DFT results

Calculations on Cs8I4Cl3F (R-3m) with r2SCAN+rVV10 yield a mean Bader charge (Cs) of 0.83 e, a mean Bader charge (I) of -0.80 e, a mean Bader charge (Cl) of -0.86 e and a mean Bader charge (F) of -0.90 e.

Calculations on Fe5GaAl2 (I4/mmm) with r²SCAN yield a width of hyperbolic range of 0.00 eV and a mean interband ε2 from 800 to 2500 nm of 32.

Calculations on Mg4N2S (Cmcm) with r²SCAN yield a mean Bader charge (Mg) of 1.68 e, a mean Bader charge (N) of -2.45 e and a mean Bader charge (S) of -1.81 e.

With r²SCAN, we obtain for Ca2ScAu2 (P4/mbm) an interband ε2 (3 eV) of 3.8 and an interband ε2 (5 eV) of 5.3.